DFT results

Within rev-vdW-DF2, subsurface interstitial H under the Co/Si-terminated CoSi2(110) surface (the most weakly bound atom of an adsorbed layer of 9.9 H atoms/nm² (8 per cell), with the others left on the surface, most stable site 2.15 to 4.3 Å deep) is found to have a height of H relative to the top atomic plane of the clean surface of -3.09 angstrom, a nearest-neighbor H–Co distance of 1.47 angstrom, a d(H–H) to the nearest other atom of the adlayer of 4.80 angstrom and a Bader net atomic charge Q(H) of -0.24 e. Within rev-vdW-DF2, the H_Ni defect 4.3 Å beneath the Al-terminated (100) surface of NiAl (H at the side of the vacancy, vacancy formation included) (remark: run without spin, though it may be magnetic) is found to have a height of H relative to the top atomic plane of the clean surface of -5.56 angstrom, an off-site relaxation distance of hydrogen of 1.26 angstrom, a nearest-neighbor H–Ni distance of 1.57 angstrom, a Bader net atomic charge Q(H) of -0.65 e and a max. host atom displacement of 0.08 angstrom. Within rev-vdW-DF2, Si-terminated ZrSi2(021) with subsurface interstitial H (b > a > c, H at 1.6 atoms nm⁻², most stable shallow subsurface site (≤ 2.58 Å)) is found to have a height of H relative to the top atomic plane of the clean surface of -1.35 angstrom, a nearest-neighbor H–Si distance of 1.67 angstrom, a nearest-neighbor H–Zr distance of 2.07 angstrom and a Bader net atomic charge Q(H) of -0.63 e. H in place of one Ta atom 4.2 Å below the Si-terminated TaSi2(10-12) surface (H sits at the side of the vacancy, whose formation is included) was studied in rev-vdW-DF2, where its height of H relative to the top atomic plane of the clean surface equals -2.98 angstrom, its off-site relaxation distance of hydrogen equals 1.51 angstrom, its nearest-neighbor H–Ta distance equals 1.82 angstrom, its nearest-neighbor H–Si distance equals 1.91 angstrom, its Bader net atomic charge Q(H) equals -0.40 e and its max. host atom displacement equals 0.27 angstrom. Within rev-vdW-DF2, H substituting for one Sc atom in the outermost atomic layer of Sc-terminated ScSi(010) (axes c < a < b, H sits at the side of the vacancy, whose formation is included) is found to have a height of H relative to the top atomic plane of the clean surface of -0.47 angstrom, an off-site relaxation distance of hydrogen of 1.85 angstrom, a nearest-neighbor H–Si distance of 1.73 angstrom, a nearest-neighbor H–Sc distance of 2.01 angstrom, a Bader net atomic charge Q(H) of -0.57 e and a max. host atom displacement of 0.08 angstrom. Within rev-vdW-DF2, the Ru(10-10) slab with a single H-for-Ru substitution at 3.0 Å depth (H at the side of the vacancy, vacancy formation included) is found to have a height of H relative to the top atomic plane of the clean surface of -4.14 angstrom, an off-site relaxation distance of hydrogen of 1.18 angstrom, a nearest-neighbor H–Ru distance of 1.86 angstrom, a Bader net atomic charge Q(H) of -0.14 e and a max. host atom displacement of 0.05 angstrom. the Si/Ti-terminated C54-TiSi2(131) surface with one top-plane Si atom replaced by H (axes a < b < c, H sits at the side of the vacancy, whose formation is included) was studied in rev-vdW-DF2, where its height of H relative to the top atomic plane of the clean surface equals 0.78 angstrom, its off-site relaxation distance of hydrogen equals 1.89 angstrom, its nearest-neighbor H–Ti distance equals 1.90 angstrom, its Bader net atomic charge Q(H) equals -0.57 e and its max. host atom displacement equals 0.11 angstrom.